Q: What does r2SCAN+rVV10 shifted to the HSE06 gap give for tetragonal Au2CaBr8 (space group I422)?
A: The long-wavelength index of refraction is 2.53, the optical dielectric constant is 6.39, the 589 nm refractive index is 3.16, the birefringence in the long-wavelength limit is 0.455, the birefringence at a wavelength of 589 nm is 1.818 and the threshold energy for direct absorption of 1 per micrometer is 1.51 eV.

Task: estimate the r2SCAN+U+rVV10 result for Rb2LiNiCl6 (space group P-3m1).
Answer: unscreened plasma frequency 1.04 eV, rms Fermi velocity ⟨v_F²⟩^(1/2) 2.09 ×10⁵ m/s, bulk resistivity × electron mean free path 97.0 ×10⁻¹⁶ Ω m², lowest free-carrier plasma energy 0.15 eV, maximum plasma energy ħω_p 1.27 eV and product of bulk resistivity and mean free path (ρ0λ) along the optimal axis 65.2 ×10⁻¹⁶ Ω m²

Q: What does r2SCAN give for orthorhombic BeVH (space group Cmcm)?
A: The Bader volume averaged over V sites is 10.6 Å3, the Bader volume averaged over Be sites is 4.6 Å3 and the Bader volume averaged over H sites is 4.4 Å3.

Task: estimate the r2SCAN result for cubic Pt3Pu (space group Pm-3m).
Answer: reflectivity (450 nm) 58 %, reflectivity (550 nm) 58 %, reflectivity (633 nm) 55 % and reflectivity (650 nm) 54 %

Task: estimate the r2SCAN result for triclinic Au4AgPd (space group P-1).
Answer: calculated band-gap energy (incl. SOC) 0.00 eV

Task: estimate the r2SCAN+rVV10 shifted to the HSE06 gap result for K2TcI4Br2 (space group C2/m).
Answer: long-wavelength index of refraction 2.28, optical dielectric constant 5.19, 589 nm refractive index 2.81, birefringence in the long-wavelength limit 0.170, birefringence at a wavelength of 589 nm 0.568 and threshold energy for direct absorption of 1 per micrometer 2.17 eV

Task: estimate the r2SCAN result for rhombohedral Zn6Mn (space group R-3m).
Answer: worst-axis resistivity scaling figure of merit ρ0 × λ 30.3 ×10⁻¹⁶ Ω m²

Task: estimate the r2SCAN+rVV10 result for cubic Pd4AgTe8 (space group F-43m).
Answer: interband contribution to ε2 at 0.5 eV 22, interband contribution to ε2 at 0.75 eV 31, interband contribution to ε2 at 1 eV 24, interband contribution to ε2 at 1.25 eV 30, interband contribution to ε2 at 1.5 eV 26 and interband contribution to ε2 at 2 eV 15